Computed values

Calculations on the (110) surface of PbZrF6 [Cmme] (9.3 Å film) with HSE06 yield a surface energy per unit area of 0.3 J/m2.
With rVV10, we obtain for a neutral lead monovacancy (next to 6 S) in rhombohedral ordered PbS₀.₇₅Se₀.₂₅ [R-3m, rhombohedral] (vs. pure elements, 32 atoms/cell) (remark: doubtful: it includes the strain energy of another functional's geometry) an energy of formation of 2.6 eV.
With HSE06, we obtain for a neutral aluminum monovacancy (site 3 of 5) in rhombohedral ordered Ga₀.₃₇₅Al₀.₆₂₅P₀.₅As₀.₅ [R3m, rhombohedral] (supercell size: 48 atoms) a calculated max. energy gap near EF of 1.097 eV, a calculated E_LUMO − E_HOMO of 0.000 eV, a net magnetic moment of the simulation cell (spin only) of 3 μ_B and a largest on-site spin moment of 0.409 μ_B.
With r²SCAN, we obtain for cubic YScZnIn [F-43m, cubic] an electronic density of states near the Fermi level (within about 0.4 eV) of 0.640 states/eV per atom.
Calculations on a 2D sheet of rhombohedral ZrS₂ [R-3m, rhombohedral] (4 monolayers) with r²SCAN+D3(BJ)-ATM yield a directionally averaged hole effective mass (harmonic mean) of 1.365 m_0.
With MACE-MPA-0 (machine-learned potential), we obtain for tetragonal Hf₂Au₂In [P4₂/mnm, tetragonal] a bulk modulus B of 133 GPa.
With r²SCAN, we obtain for the (110) face of cubic RuCuAl₂ [Fm-3m, cubic] (10.5-Å-thick slab) a surface energy per unit area of 1.6 J/m2.
With rev-vdW-DF2, we obtain for HfSnSSe3 [P2/m] an electronic density of states near the Fermi level (within about 0.4 eV) of 0.303 states/eV per atom.
Calculations on tetragonal BaMn₂As₂O [P4/mmm, tetragonal] with PBEsol yield an electronic density of states near the Fermi level (within about 0.4 eV) of 0.608 states/eV per atom and a largest on-site spin moment of 3.039 μ_B.
With r²SCAN+SOC, we obtain for cubic YScPt₂ [Fm-3m, cubic] a calculated energy band gap of 0.0 eV.
Calculations on Ti substituting for Hf in ScHfZr6 [Amm2] (1 in 4) with r²SCAN yield a substitutional energy of 0.2 eV.
With PET-OMat-S (machine-learned potential), we obtain for a neutral In-on-Al antisite (site 3 of 3) in In2Al3As5 [Cm] (30-atom cell, from the pure elements) an energy of formation of 0.5 eV.
Calculations on a neutral hydrogen interstitial defect in rhombohedral Ca₂RhPt₃ [R-3m, rhombohedral] (vs. pure elements, 24 atoms/cell) with HSE06 (remark: doubtful: it includes the strain energy of another functional's geometry) yield an energy of formation of 0.3 eV.
With r²SCAN, we obtain for a substitutional copper impurity at the aluminum site (11-fold site) in δ-Pd₂Al₃ (16.7% Cu doping) an electronic density of states near the Fermi level (within about 0.4 eV) of 0.334 states/eV per atom.
With PBEsol, we obtain for a substitutional silicon impurity at the gallium site (site 4 of 4) in monoclinic ordered Sc₀.₁₂₅Ga₀.₅Al₀.₃₇₅N [Cm, monoclinic] (1 out of 8) (remark: doubtful: this method may have relaxed the cell to another structure than the given one) a calculated max. energy gap near EF of 2.771 eV.
Calculations on GaAlNP [Pmc21] with PBEsol (remark: without LO-TO splitting) yield a highest phonon wavenumber at q = 0 (without LO–TO splitting) of 692 cm-1.